First-principles data

Task: estimate the transition-state theory on r²SCAN+rVV10 result for the reaction C4H12NSi* + H2 → C4H13NSi + H* at a full inhibitor layer of bis(dimethylamino)dimethylsilane (bound by SiMe2(NMe2)2 + H* → SiC4H12N* + C2H7N; 1.8 per nm²) on amorphous Al₂O₃ with 7.2×10¹⁴ OH/cm² (at a gas pressure of 10 Pa, in a 1.11 nm² simulation cell) (remark: this method missed its lab check on layers' densities and losses; one patch of a glass that a learned potential made; the slab has a lower form; with estimated vibrations).
Answer: log10(ν / s⁻¹) of the reaction out of the adsorbed state at 250 °C 13.2 and log10 of the forward rate constant from the adsorbed state (s⁻¹) at 250 °C -11.2

Q: What does transition-state theory on r²SCAN+rVV10 give for the reaction F* + aniline → NHPh* + HF on Si₃N₄ (amorphous, 4.3 F and 4.3 NH per nm² of surface) (at a gas pressure of 10 Pa, in a 1.16 nm² simulation cell) (remark: this method missed its lab check on sticking probabilities; its edge-sharing tetrahedra may be unusually reactive; one patch of a glass that a learned potential made; the slab has a lower form; with estimated vibrations)?
A: The log10(ν / s⁻¹) of the reaction out of the adsorbed state at 250 °C is 12.8 and the log10 of the forward rate constant from the adsorbed state (s⁻¹) at 250 °C is -2.4.

Q: What does transition-state theory on r²SCAN+rVV10 give for the reaction [C5H4N]* + Ru(EtCp)2 → EtCp* + [C5H4N]Ru(EtCp)* (Ru(EtCp)2 = bis(ethylcyclopentadienyl)ruthenium) at a full inhibitor layer of pyridine (bound by pyridine → C5H4N* + ½ H2; 4.7 per nm²), less one molecule per cell, on clean W(110) (at a gas pressure of 10 Pa, in a 1.48 nm² simulation cell) (remark: not checked against measurements; from a constrained structure, not a true saddle; with estimated vibrations)?
A: The log10(ν / s⁻¹) of the reaction out of the adsorbed state at 250 °C is 12.6 and the log10 of the forward rate constant from the adsorbed state (s⁻¹) at 250 °C is -18.5.

Task: estimate the transition-state theory on r²SCAN+rVV10 result for the reaction Hf(NMe2)4 → Hf(NMe2)3* + NMe2* (Hf(NMe2)4 = tetrakis(dimethylamido)hafnium) at a full inhibitor layer of HCOOH (bound by HCOOH → CHO2* + ½ H2; 7.6 per nm²), less one molecule per cell, on clean Ru(0001) (at a gas pressure of 10 Pa, in a 1.57 nm² simulation cell) (remark: not checked against measurements; the inhibitors move aside, over an unknown barrier; with estimated vibrations).
Answer: log10(ν / s⁻¹) of the reaction out of the adsorbed state at 250 °C 8.6 and log10 of the forward rate constant from the adsorbed state (s⁻¹) at 250 °C -0.2

Q: What does transition-state theory on r²SCAN+rVV10 give for the reaction [C2H3O2]* + Ru(PhEt)(Et-chd) → [C2H3O2]Ru(PhEt)* + Et-chd (Ru(PhEt)(Et-chd) = (1-ethyl-1,4-cyclohexadiene)(ethylbenzene)ruthenium) at a full inhibitor layer of acetic acid (bound by AcOH → C2H3O2* + ½ H2; 5.6 per nm²) on clean (100)-oriented TiN surface (at a gas pressure of 10 Pa, in a 1.78 nm² simulation cell) (remark: not checked against measurements; from a constrained structure, not a true saddle; its electronic state is in doubt; with estimated vibrations)?
A: The log10(ν / s⁻¹) of the reaction out of the adsorbed state at 250 °C is 13.9 and the log10 of the forward rate constant from the adsorbed state (s⁻¹) at 250 °C is -36.0.

Task: estimate the transition-state theory on r²SCAN+rVV10 result for the reaction O-H* + Ru(PhEt)(Et-chd) → O-Ru(PhEt)(Et-chd·H)* (Ru(PhEt)(Et-chd) = (1-ethyl-1,4-cyclohexadiene)(ethylbenzene)ruthenium) on methylated amorphous SiO₂ with 2.8 Si-CH₃/nm² and 1.4 OH/nm² (model of SiOCH) (at a gas pressure of 10 Pa, in a 1.45 nm² simulation cell) (remark: this method missed its lab check on sticking probabilities; a lower path may exist; one patch of a glass that a learned potential made; the slab may have a lower form; with estimated vibrations).
Answer: log10(ν / s⁻¹) of the reaction out of the adsorbed state at 250 °C 12.0 and log10 of the forward rate constant from the adsorbed state (s⁻¹) at 250 °C -0.9

Task: estimate the transition-state theory on r²SCAN+rVV10 result for the reaction Ru(tmm)(CO)3 → C7H5O3Ru* + H* (by C-H scission; Ru(tmm)(CO)3 = tricarbonyl(trimethylenemethane)ruthenium) at a full inhibitor layer of butylphosphonic acid (bound by BuPO3H2 → PC4H10O3* + ½ H2; 5.9 per nm²) on clean Mo(110) (at a gas pressure of 10 Pa, in a 1.54 nm² simulation cell) (remark: not checked against measurements; from a constrained structure, not a true saddle; with estimated vibrations).
Answer: log10(ν / s⁻¹) of the reaction out of the adsorbed state at 250 °C 10.6 and log10 of the forward rate constant from the adsorbed state (s⁻¹) at 250 °C -83.7

Task: estimate the transition-state theory on r²SCAN+rVV10 result for the reaction Hf(NMe2)4 → Hf(NMe2)3* + NMe2* (Hf(NMe2)4 = tetrakis(dimethylamido)hafnium) at a full inhibitor layer of hexafluoroacetylacetone (enol) (bound by Hhfac → C5HO2F6* + ½ H2; 2.7 per nm²), less one molecule per cell, on clean Cu(111) (at a gas pressure of 10 Pa, in a 1.48 nm² simulation cell) (remark: not checked against measurements; the inhibitors move aside, over an unknown barrier; with estimated vibrations).
Answer: log10(ν / s⁻¹) of the reaction out of the adsorbed state at 250 °C 9.9 and log10 of the forward rate constant from the adsorbed state (s⁻¹) at 250 °C -5.4